First-principles data

Within HSE06@PBE, CGa$_2$S in P3m1 (biaxially strained by +3.6% in the (10$\bar{1}$0) plane, cell otherwise fixed) is found to have a calculated E$_{gap}$ of 1.71 eV.

Hf3TiN2 in Amm2 (+2.4% uniaxial strain along [001]) was studied in r2SCAN, where its calculated E$_{gap}$ equals 0.00 eV.

CaZn3O4 in Pm was studied in PBE, where its calculated E$_{gap}$ equals 1.31 eV.

Within LDA, an ultrathin sheet of tin monosulfide (SnS) is found to have a calculated E$_{gap}$ of 1.20 eV.

When BN (hexagonal, P63/mmc) is measured, the band gap is 6.4 eV (approximate). w-BN in P63mc was studied in HSE06, where its calculated E$_{gap}$ equals 6.69 eV.

Within revPBE, ordered NiGe$_{0.5}$Si$_{0.5}$ in Pmc2$_1$ is found to have a calculated E$_{gap}$ of 0.00 eV.

Within HSE06@PBE, Al$_2$O$_6$SrZr in P4/mmm is found to have a calculated E$_{gap}$ of 3.65 eV.

ordered Ge$_{1.5}$Sn$_{1.5}$N$_4$ in R3 was studied in r2SCAN+rVV10, where its calculated E$_{gap}$ equals 1.10 eV.

Experiment gives La2O3 (P-3m1) a band gap of 6.0 eV. hexagonal La2O3 in P-3m1 was studied in mBJ, where its calculated E$_{gap}$ equals 4.64 eV.

Within r2SCAN+D3(BJ)-ATM, ordered In$_{0.5}$Ga$_{0.5}$S in P$\bar{6}$m2 (at 2 gigapascals) is found to have a calculated E$_{gap}$ of 1.52 eV.

ordered ScTa$_{0.5}$Nb$_{0.5}$O$_4$ in P2 ([010], [100] shear strain component = +6.75%) was studied in HSE06, where its calculated E$_{gap}$ equals 5.29 eV.

Measurements on TaB2 (P6/mmm) find a band gap of 0 eV (metallic, no gap). Within PBEsol, AlB2-type TaB2 in P6/mmm is found to have a calculated E$_{gap}$ of 0.00 eV.